bilayer of ZrSSe (S-Zr-Se from the bottom) on ZrSe2 in AbC AcB stacking, sites lettered from the bottom, anions in capitals, strained to a common lattice / HSE06 on r²SCAN+rVV10 geometries (remark: not checked against measurements) / valence band maximum relative to the vacuum above (at Γ): -6.163 eV / share of the valence band maximum on layer 1 from the bottom: 99 % / share of the valence band maximum on layer 2 from the bottom: 1 % / conduction band minimum relative to the vacuum above (at M): -5.082 eV / share of the conduction band minimum on layer 1 from the bottom: 93 % / share of the conduction band minimum on layer 2 from the bottom: 7 %
a bilayer of α-In2Se3-type In2S3 (fourfold side down) on α-In2Se3-type In2S3 (fourfold side up) in AcBbA BcCaB stacking, at +2% biaxial strain, sites lettered from the bottom, anions in capitals / optB86b-vdW (remark: not checked against measurements; a layer's own planes slip at some shifts, so it may keep its form only by symmetry) / valence band maximum relative to the vacuum above: -7.196 eV / conduction band minimum relative to the vacuum above: -6.340 eV